Formula & Symmetry & System & Method & Remark & Result \\
\hline
Hf4Ru5Sn & P4/mmm & (101) surface, 9.5 Å film & HSE06 & - & vacuum work function 3.51 eV \\
Mg₃Zn₄O₇ & C2, monoclinic & point defect N_O (site 3 of 4), substitution level 1/14 & HSE06 & - & calculated HOMO-LUMO energy gap ΔEHL 1.979 eV; total spin moment ms of the cell 1 μB; highest spin moment of any atom 0.663 μB \\
PtCu₅ & P2/m, monoclinic & - & PBEsol & - & formation energy from the elements -0.07 eV per atom \\
Mg4As7P & P1 & - & GLLB-SC & - & conduction-band effective mass 0.49 m₀ \\
La₂Cu₂O₅ & Pbam, orthorhombic & point defect W_La, substitution level 1/8 & HSE06 & doubtful: the run may have ended in a false, metastable or unconverged electronic or spin state & energy of substitution 2.52 eV \\
Ge₆TeSe₅ (0 1 0) surface & Cm, monoclinic & slab thickness = 11.9 Å & LAK & doubtful: it includes the strain energy of another functional's geometry & surface formation energy 0.23 J m-2 \\
Sn₃Ge₅Si₄ & Cm, monoclinic & point defect Al_Ge (site 5 of 5), substitution level 1/15 & r2SCAN+SOC & doubtful & energy of substitution 0.10 eV \\
stannite silver zinc tin sulfide & - & point defect Nb_Ag, substitution level 1/10 & r²SCAN & doubtful & energy of substitution 0.52 eV \\
chalcopyrite CuGaTe2 & I-42d & Co substituting for Cu, 1 in 8 & PBEsol+DMFT & - & maximum long-time d-shell magnetic moment in the paramagnetic phase 1.897 μB; highest instantaneous on-site magnetic moment of the d electrons 1.981 μB \\
ZnHfN₂ & I-42d, tetragonal & point defect C_N, substitution level 1/16 & DD-RSH-CAM & - & calculated HOMO-LUMO energy gap ΔEHL 1.708 eV; total spin moment ms of the cell 1 μB; highest spin moment of any atom 0.517 μB \\
Ra₂TeH₂ (1 0 1) surface & I4/mmm, tetragonal & slab thickness = 4.2 Å & TPSS & doubtful: it includes the strain energy of another functional's geometry & surface formation energy 0.39 J m-2 \\
Ta₄NiAl & P4/mcc, tetragonal & point defect Ge_Al, substitution level 1/4 & PBEsol & - & near-Fermi-level density of states (DOS, window half-width ≈ 0.4 eV) 0.732 states/eV per atom \\
NbRhNi₄ & F-43m, cubic & - & PBEsol & - & near-Fermi-level density of states (DOS, window half-width ≈ 0.4 eV) 1.185 states/eV per atom \\
RbBrF₂ (11-20) surface & R-3m, rhombohedral & slab thickness = 6.8 Å & HSE06 & - & surface formation energy 0.13 J m-2 \\
TiCoNiZn (1 0 0) surface & I-4m2, tetragonal & slab thickness = 3.8 Å & vdW-DF-C09 & - & vacuum work function 3.83 eV \\
HfTi₃C₂N₂ (1 1 0) surface & P4mm, tetragonal & slab thickness = 8.7 Å & PBEsol & - & vacuum work function 3.44 eV \\